Computed values

1. mullite-type Al5O9B, evaluated at temperature T = 300 K: DFT-r2SCAN phonon thermal conductivity 9.5 W m⁻¹ K⁻¹, lattice thermal conductivity without isotope scattering 9.6 W m⁻¹ K⁻¹, κ_lat (grain size 100 nm) 5.6 W m⁻¹ K⁻¹, lattice thermal diffusivity (D_lat) 4.1 mm²/s, isochoric heat capacity per unit volume 2.31 MJ/(m³ K), heat-capacity-weighted anharmonic phonon linewidth as a percentage of frequency 1.1 [lab value: thermal conductivity 4.96 W/(m K) (ceramic, 298 K, 99% dense)]
2. Ca2P2O7 [P21/c], at 300 K: DFT-r2SCAN phonon thermal conductivity 1.4 W m⁻¹ K⁻¹, lattice thermal conductivity without isotope scattering 1.4 W m⁻¹ K⁻¹, κ_lat (grain size 100 nm) 1.3 W m⁻¹ K⁻¹, lattice thermal diffusivity (D_lat) 0.63 mm²/s, isochoric heat capacity per unit volume 2.13 MJ/(m³ K), heat-capacity-weighted anharmonic phonon linewidth as a percentage of frequency 4.3
3. In2Ca2S5 [P-3m1], evaluated at temperature T = 600 K: r2SCAN+rVV10 κL along a 4.7 W m⁻¹ K⁻¹, lattice thermal conductivity along [010] 4.7 W m⁻¹ K⁻¹, lattice thermal conductivity along [001] 0.99 W m⁻¹ K⁻¹
4. TeO2 [C2], at 300 K: DFT-r2SCAN phonon thermal conductivity 1.4 W m⁻¹ K⁻¹, lattice thermal conductivity without isotope scattering 1.4 W m⁻¹ K⁻¹, κ_lat (grain size 100 nm) 1.3 W m⁻¹ K⁻¹, lattice thermal diffusivity (D_lat) 0.69 mm²/s, isochoric heat capacity per unit volume 2.03 MJ/(m³ K), heat-capacity-weighted anharmonic phonon linewidth as a percentage of frequency 7.1 [lab value: TeO2 (paratellurite, P41212): thermal conductivity 3 W/(m K) (single crystal)]
5. Cr3InMg2S8 [R-3m], evaluated at temperature T = 300 K: DFT-r2SCAN κL along a 12 W m⁻¹ K⁻¹, lattice thermal conductivity along [010] 12 W m⁻¹ K⁻¹, lattice thermal conductivity along [001] 12 W m⁻¹ K⁻¹
6. SnGe3O8 [Immm], evaluated at temperature T = 600 K: DFT-r2SCAN phonon thermal conductivity 10 W m⁻¹ K⁻¹, lattice thermal conductivity without isotope scattering 10 W m⁻¹ K⁻¹, κ_lat (grain size 100 nm) 7.7 W m⁻¹ K⁻¹, lattice thermal diffusivity (D_lat) 2.8 mm²/s, isochoric heat capacity per unit volume 3.73 MJ/(m³ K), heat-capacity-weighted anharmonic phonon linewidth as a percentage of frequency 2.6
7. Co2NiSiO4 [Cm], evaluated at temperature T = 300 K: r2SCAN+U phonon thermal conductivity 8.2 W m⁻¹ K⁻¹, lattice thermal conductivity without isotope scattering 8.2 W m⁻¹ K⁻¹, κ_lat (grain size 100 nm) 5.6 W m⁻¹ K⁻¹, lattice thermal diffusivity (D_lat) 3.0 mm²/s, isochoric heat capacity per unit volume 2.74 MJ/(m³ K), heat-capacity-weighted anharmonic phonon linewidth as a percentage of frequency 1.9
8. Zn2GeS4 [I-42m], at 600 K: DFT-r2SCAN κL along a 4.6 W m⁻¹ K⁻¹, lattice thermal conductivity along [010] 4.6 W m⁻¹ K⁻¹, lattice thermal conductivity along [001] 7.5 W m⁻¹ K⁻¹
9. manganese dihydrogen diphosphate [C2/c], evaluated at temperature T = 300 K: r2SCAN+U phonon thermal conductivity 2.7 W m⁻¹ K⁻¹, lattice thermal conductivity without isotope scattering 2.7 W m⁻¹ K⁻¹, κ_lat (grain size 100 nm) 2.2 W m⁻¹ K⁻¹, lattice thermal diffusivity (D_lat) 1.2 mm²/s, isochoric heat capacity per unit volume 2.18 MJ/(m³ K), heat-capacity-weighted anharmonic phonon linewidth as a percentage of frequency 2.8
10. CoMg3O4 [Cmmm], evaluated at temperature T = 600 K: r2SCAN+U phonon thermal conductivity 13 W m⁻¹ K⁻¹, lattice thermal conductivity without isotope scattering 13 W m⁻¹ K⁻¹, κ_lat (grain size 100 nm) 8.5 W m⁻¹ K⁻¹, lattice thermal diffusivity (D_lat) 3.2 mm²/s, isochoric heat capacity per unit volume 4.10 MJ/(m³ K), heat-capacity-weighted anharmonic phonon linewidth as a percentage of frequency 2.6
11. IrAsSe [Pca21], at 300 K: DFT-r2SCAN phonon thermal conductivity 23 W m⁻¹ K⁻¹, lattice thermal conductivity without isotope scattering 24 W m⁻¹ K⁻¹, κ_lat (grain size 100 nm) 11 W m⁻¹ K⁻¹, lattice thermal diffusivity (D_lat) 11 mm²/s, isochoric heat capacity per unit volume 2.15 MJ/(m³ K), heat-capacity-weighted anharmonic phonon linewidth as a percentage of frequency 0.20
12. Ca2BN2Cl [Pnma], at 600 K: DFT-r2SCAN κL along a 1.6 W m⁻¹ K⁻¹, lattice thermal conductivity along [010] 2.8 W m⁻¹ K⁻¹, lattice thermal conductivity along [001] 1.6 W m⁻¹ K⁻¹